DFT results

r²SCAN predicts that the (001) surface of MgSbZr (space group I4/mmm) (slab thickness = 7.4 Å) has a D(E) averaged from about 0.2 eV below to about 0.2 eV above E_F of 0.519 states/eV per atom. TASK gives the (001) surface of Si₆VW₂ (space group C222) (slab thickness = 12.9 Å) a D(E) averaged from about 0.2 eV below to about 0.2 eV above E_F of 0.362 states/eV per atom. r²SCAN gives the V_Ta⁰ defect in Mg₄N₈Ta₃Ti (space group R-3m) (32-atom host supercell) a mean outward displacement of first-shell atoms from the defect site of 0.091 Å and a maximum host-atom displacement of 0.292 Å. TM predicts that ZrWTi3C5 (space group R3m) has a D(E) averaged from about 0.4 eV below to about 0.4 eV above E_F of 0.263 states/eV per atom.